Task: estimate the DFT-r2SCAN result for the (11-20) SrPd2Al surface (space group No. 166) (8.7 Å thick).
Answer: work function Φ 3.56 eV

Q: What does DFT-r2SCAN give for Cu substituting for Ta in Ta3Sn (space group Pm-3n) (1 in 24)?
A: The lattice parameter a is 5.280 Å, the mean dopant–neighbour distance over the 14 closest atoms is 3.083 Å and the volumetric strain based on volume per atom is -0.732 %.

As measured, PtSe2 (1T, P-3m1) has a band gap of 0.62 eV (film, bilayer, scanning tunneling spectroscopy).
Q: What does HSE06+D3 give for PtSe2 (platinum(IV) selenide) (space group No. 12)?
A: The theoretical bandgap energy is 0.43 eV.

Task: estimate the MACE-MPA-0 (machine-learned potential) result for Sn5S6 (space group C2/m).
Answer: E_f -0.40 eV per atom